## Pt11CuGe24 [P2/m], isolated Cu solute atom
r2SCAN results
dopant solution energy: 0.44 eV
dopant solution energy at the solubility limit: 0.44 eV
impurity relaxation volume Ω_rel: -2.8 Å³
dopant–vacancy binding energy: 0.31 eV

## ScZr16Si7 [I422], isolated Sc solute atom
r2SCAN results
remark: with the Sc on Zr
dopant solution energy: 0.16 eV
dopant solution energy at the solubility limit: 0.31 eV
impurity relaxation volume Ω_rel: 0.4 Å³
dopant–vacancy binding energy: 0.15 eV

## NiPt15Si8 [I-4m2], dilute Ni solute
r2SCAN results
dopant solution energy: -0.36 eV
dopant solution energy at the solubility limit: 0.22 eV
impurity relaxation volume Ω_rel: -4.3 Å³
dopant–vacancy binding energy: -0.15 eV

## HfW15B16 [C2], isolated Hf solute atom
r2SCAN results
dopant solution energy: -1.65 eV
dopant solution energy at the solubility limit: 0.53 eV
impurity relaxation volume Ω_rel: 3.4 Å³
dopant–vacancy binding energy: -0.30 eV

## Mo24AgSi7 [Im-3], isolated Ag solute atom
r2SCAN results
dopant solution energy: 1.44 eV
dopant solution energy at the solubility limit: 1.44 eV
impurity relaxation volume Ω_rel: 4.8 Å³
dopant–vacancy binding energy: -0.02 eV

## Ti15PtSi16 [Cm], dilute Pt solute
r2SCAN results
remark: with the Pt on Si
dopant solution energy: -0.20 eV
dopant solution energy at the solubility limit: 1.41 eV
impurity relaxation volume Ω_rel: 7.2 Å³
dopant–vacancy binding energy: 0.44 eV

## W15CoB16 [C2], dilute Co solute
r2SCAN results
dopant solution energy: 0.31 eV
dopant solution energy at the solubility limit: 1.09 eV
impurity relaxation volume Ω_rel: -3.5 Å³
dopant–vacancy binding energy: -0.24 eV

## FeCu47Sn16 [Cm], dilute Fe solute
r2SCAN results
dopant solution energy: 0.64 eV
dopant solution energy at the solubility limit: 0.64 eV
impurity relaxation volume Ω_rel: 0.9 Å³
dopant–vacancy binding energy: 0.00 eV

## Zr48Si15As [P1], isolated As solute atom
r2SCAN results
dopant solution energy: -3.51 eV
dopant solution energy at the solubility limit: -0.18 eV
impurity relaxation volume Ω_rel: 0.3 Å³
dopant–vacancy binding energy: -0.02 eV

## Nb48FeSi15 [P1], isolated Fe solute atom
r2SCAN results
dopant solution energy: 0.80 eV
dopant solution energy at the solubility limit: 0.86 eV
impurity relaxation volume Ω_rel: -0.8 Å³
dopant–vacancy binding energy: 0.10 eV

## Zr16CoSi7 [I422], isolated Co solute atom
r2SCAN results
dopant solution energy: 0.15 eV
dopant solution energy at the solubility limit: 0.79 eV
impurity relaxation volume Ω_rel: -1.3 Å³
dopant–vacancy binding energy: -0.04 eV

## Zr15RhSi16 [C2], isolated Rh solute atom
r2SCAN results
remark: with the Rh on Si
dopant solution energy: -0.64 eV
dopant solution energy at the solubility limit: 0.88 eV
impurity relaxation volume Ω_rel: 5.6 Å³
dopant–vacancy binding energy: -0.48 eV